## K2EuGeSe5 (space group P21/c)
r2SCAN+rVV10 results
magnetic moment: 0.78 μB/atom

## orthorhombic LiMnF₄·H₂O (space group Pnma, No. 62)
r2SCAN+U results
H-site Vzz: 3.97 ×10²¹ V/m²
hydrogen electric field gradient (EFG) asymmetry parameter: 0.11
magnitude of CQ(H): 0.274 MHz
highest H NQR frequency: 0.213 MHz

## orthorhombic V₁₂Sn₃Bi (space group Pmmm, No. 47)
DFT (r2SCAN) results
average QTAIM atomic volume of V: 13.0 Å³
average QTAIM atomic volume of Sn: 22.1 Å³
average QTAIM atomic volume of Bi: 24.3 Å³

## tetragonal YCoNiSi₂ (space group I-4m2, No. 119)
DFT (r2SCAN) results
position of the reflectivity dip: 500 nm
reflectivity at the dip wavelength: 35 %

## tetragonal La₂ScPd₄Si₃ (space group P-4m2, No. 115)
DFT (r2SCAN) results
minimum Pd–Si interatomic distance: 2.45 angstrom
minimum Sc–Pd interatomic distance: 2.63 angstrom
minimum La–Si interatomic distance: 3.27 angstrom

## Li2Cu2HfTe4 (space group C2/m)
r2SCAN+rVV10 results
volume: 23.5 A^3/atom

## rhombohedral PbCd₂NpO₆ (space group R3, No. 146)
r2SCAN+U results
average QTAIM charge of Pb: 1.47 e
average QTAIM charge of Cd: 1.32 e
average QTAIM charge of Np: 2.80 e
average QTAIM charge of O: -1.15 e

## monoclinic TlNpO(PO₄) (space group C2/c, No. 15)
r2SCAN+U results
theoretical band-gap energy: 1.84 eV

## hexagonal YCo₄Si (space group P-6m2, No. 187)
DFT (r2SCAN) results
remark: metallic, and in good metals electrons carry most of the heat
B/G: 2.22
longitudinal speed of sound: 5.79 km s⁻¹
shear wave velocity: 3.07 km s⁻¹
vm: 3.43 km s⁻¹
characteristic Debye temperature Θ: 426 K
glass limit of κ_lat: 1.2 W/(m K)

## Ti3Ir3Ge2Si (space group P-62m)
DFT (r2SCAN) results
interband contribution to ε2 at 0.5 eV: 51
interband contribution to ε2 at 0.75 eV: 36
interband contribution to ε2 at 1 eV: 25
interband contribution to ε2 at 1.25 eV: 25
interband contribution to ε2 at 1.5 eV: 24
interband contribution to ε2 at 2 eV: 24

## tetragonal Ta₄NbC₄ (space group I4/m, No. 87)
DFT (r2SCAN) results
G: 180 GPa
E: 446 GPa
Poisson's ratio: 0.24
crystallographic density Dx: 13.1 g/cm^3
hydrostatic bulk modulus: 282 GPa
elastic anisotropy index Aᵁ: 0.25

## monoclinic C₁₂H₁₀Li₂N₄O₁₀ (space group P2₁/m, No. 11)
r2SCAN+rVV10 results
G: 14.4 GPa
E: 37.3 GPa
Poisson's ratio: 0.30
crystallographic density Dx: 1.87 g/cm^3
hydrostatic bulk modulus: 25.6 GPa
elastic anisotropy index Aᵁ: 7.6

## C2H4Ba2F2O6S2 (space group P21/c)
r2SCAN+rVV10 results
electron density-of-states effective mass: 1.0 m_e
NC (300 K): 2.6e+19 cm⁻³
energy distance from the lowest conduction band to the next: 0.46 eV
hole effective mass: 9.8 m_e
hole DOS mass mdh: 12 m_e
NV (300 K): 1.1e+21 cm⁻³

## tetragonal KNi₂S₂ (space group I4/mmm, No. 139)
DFT (r2SCAN) results
magnetic moment: 0.56 μB/atom

## monoclinic MgGeSe₃ (space group P2₁/m, No. 11)
r2SCAN+rVV10 results
minimum Ge–Se interatomic distance: 2.29 angstrom
minimum Mg–Se interatomic distance: 2.63 angstrom

## monoclinic LiBaTaS₄ (space group P2₁/m, No. 11)
r2SCAN+rVV10 results
electron density-of-states effective mass: 1.6 m_e
NC (300 K): 5.1e+19 cm⁻³
energy distance from the lowest conduction band to the next: 0.27 eV
hole effective mass: 1.4 m_e
hole DOS mass mdh: 2.2 m_e
NV (300 K): 8.2e+19 cm⁻³

## orthorhombic LuThPt₂ (space group Amm2, No. 38)
DFT (r2SCAN) results
real part of the relative permittivity at 633 nm: -1.6
imaginary permittivity ε″ at 633 nm: 11

## Zr2Se3 (space group P-31c)
DFT (r2SCAN) results
remark: metallic, and in good metals electrons carry most of the heat
B/G: 1.56
longitudinal speed of sound: 4.65 km s⁻¹
shear wave velocity: 2.73 km s⁻¹
vm: 3.03 km s⁻¹
characteristic Debye temperature Θ: 314 K
glass limit of κ_lat: 0.68 W/(m K)

## orthorhombic ScMgZn₆ (space group Amm2, No. 38)
DFT (r2SCAN) results
bulk modulus B0: 79 GPa

## trigonal CeGdO₂S (space group P3m1, No. 156)
DFT (r2SCAN) results
ΔEf: -3.39 eV per atom

## orthorhombic Sr₂ZnBi₂ (space group Cmc2₁, No. 36)
r2SCAN+rVV10 results
energy separation between the two highest valence bands: 0.00 eV

## rhombohedral Ba₄Au₃ (space group R-3m, No. 166)
DFT (r2SCAN) results
intensity reflection coefficient at 450 nm: 37 %
intensity reflection coefficient at 550 nm: 35 %
intensity reflection coefficient at 633 nm: 60 %
intensity reflection coefficient at 650 nm: 60 %

## monoclinic Y₄PtSeS₂ (space group P2/m, No. 10)
DFT (r2SCAN) results
small-sphere absorption in water over the 400–700 nm range: 23 μm²/μm³
small-sphere absorption in water over the 700–1350 nm range: 14 μm²/μm³

## monoclinic NaYCoWO₆ (space group P2₁, No. 4)
r2SCAN+U results
largest magnetic moment from the spin density integrated over an atomic sphere: 2.61 μ_B
E(best non-AM order) − E(best AM order): -2.8 meV per magnetic atom

## tetragonal Cs₂CuHgCl₆ (space group I4/mmm, No. 139)
r2SCAN+rVV10 results
VB1–VB2 splitting in the spin channel of the VBM: 0.58 eV

## La3Pt8Ga3 (space group C2/m)
DFT (r2SCAN) results
occupation n_5d per La atom: 2.0
occupied La 5d band center relative to the Fermi level: -3.28 eV
occupation n_4f per La atom: 0.2
occupied La 4f band center relative to the Fermi level: -2.40 eV
occupation n_5d per Pt atom: 9.0
occupied Pt 5d band center relative to the Fermi level: -3.28 eV

## monoclinic Ag₇ZnAl₄ (space group C2/m, No. 12)
DFT (r2SCAN) results
N_4d(EF) of Ag in states/(eV·Ag atom): 0.040
N_3d(EF) of Zn in states/(eV·Zn atom): 0.005
N_3p(EF) of Al in states/(eV·Al atom): 0.33

## trigonal Rb₃Zn₂NiF₉ (space group P-3m1, No. 164)
r2SCAN+U results
ΔEf: -2.77 eV per atom

## cubic Ag₄Ru₆O₁₉ (space group I23, No. 197)
DFT (r2SCAN) results
magnetic moment: 0.05 μB/atom

## cubic CrMnFeGe (space group F-43m, No. 216)
DFT (r2SCAN) results
d(log moment)/d(log volume): 1.17
hydrostatic bulk modulus: 135 GPa

## orthorhombic LaO(O₂) (space group Cmcm, No. 63)
DFT (r2SCAN) results
stiffness coefficient c11: 202 GPa
stiffness coefficient c12: 51.0 GPa
stiffness coefficient c13: 81.6 GPa
stiffness coefficient c22: 112 GPa
stiffness coefficient c23: 80.6 GPa
stiffness coefficient c33: 182 GPa

## tetragonal Ti₃Fe₄Al (space group P4/mmm, No. 123)
DFT (r2SCAN) results
G: 114 GPa
E: 288 GPa
Poisson's ratio: 0.26
crystallographic density Dx: 6.62 g/cm^3
hydrostatic bulk modulus: 204 GPa
elastic anisotropy index Aᵁ: 0.28